Calculations on NaBa2ReO6 (space group Fm-3m) with WC yield a calculated VBM–CBM gap of 2.01 eV. With PW91, we obtain for an ordered Hf0.5Ti0.5O2(110) slab (space group I4_1md) (film 4.7 angstroms in thickness) a valence band maximum below the vacuum level of 7.89 eV. Calculations on a CN2Zr3(10-10) slab (space group P-3m1) (film 8.5 angstroms in thickness) with SevenNet-0 (machine-learned potential) yield a surface energy σ of 2.23 J/m2. Calculations on substitutional carbon on the nitrogen site (CN) (site 4 of 4) in N6Sc5Y (space group P2/m) (1 out of 12) with DFT-PBEsol (remark: doubtful: it includes the strain energy of another functional's geometry) yield an energy of substitution of 4.39 eV. Calculations on the neutral silicon vacancy (VSi) in alpha-ThSi2-type LaSi2 (space group I4_1/amd) (30-atom simulation cell) with r2SCAN+SOC yield an electronic density of states near the Fermi level (within about 0.4 eV) of 0.407 states/eV per atom. Calculations on AlGaIn3P5 (space group R3m) with SevenNet-0 (machine-learned potential) yield a lowest zone-center optical phonon frequency (negative if imaginary) of 41.84 cm⁻¹. With DFT-r2SCAN, we obtain for a neutral lanthanum antisite on the lithium site (LaLi) in In6LaLi (space group P4/mmm) (32-atom cell, chemical potentials of the pure elements) a formation energy E_f of -1.29 eV. Calculations on a neutral O vacancy (site 6 of 8) in Sn4Si3GeO16 (space group Imm2) (24-atom cell, from the pure elements) with DFT-PBE (remark: doubtful) yield a formation energy E_f of 3.78 eV. Calculations on ThCr2Si2-type BaPd2As2 (space group I4/mmm) with DFT-PBE yield a V/N of 21.8 Å³/atom. With PBE+D3(BJ), we obtain for a nanosheet of InSbSe3 (space group R3m) (1-layer slab) (remark: doubtful) a CBM depth below vacuum of 4.54 eV. Calculations on Co6NbTi (space group P4/mmm) with SevenNet-0 (machine-learned potential) yield a V/N of 11.9 Å³/atom. Calculations on a neutral Ni vacancy in CoNiSi4 (space group P-1) (36-atom cell, from the pure elements) with PET-OMat-S (machine-learned potential) yield a formation energy E_f of 2.46 eV. Calculations on a nanosheet of InTe (space group R3m) (1-layer slab) with PBE+D3(BJ) yield a cleavage energy E_cl of 0.31 J/m2. With DFT-r2SCAN, we obtain for the neutral lithium vacancy (VLi) (site 1 of 2) in Föppl-structure LiO (32-atom simulation cell) a net spin magnetization integrated over the cell of 1 Bohr magnetons and a largest on-site spin moment of 0.067 Bohr magnetons. Calculations on an AlGaInSb3(11-20) slab (space group P3m1) (film 6.6 angstroms in thickness) with SCAN yield a valence band maximum below the vacuum level of 4.83 eV. Calculations on the neutral zinc vacancy (VZn) in MnSe2Zn (space group R3m) (28-atom simulation cell) with DFT-PBE (remark: not the ground state) yield a net spin magnetization integrated over the cell of 33 Bohr magnetons and a largest on-site spin moment of 4.540 Bohr magnetons.